Within GGA-PBEsol, the (010) surface plane of ordered Sn0.5Ge0.5Se0.5Te0.5 (Cm) (d_slab = 6.3 Å) is found to have a surface formation energy of 0.41 J m⁻².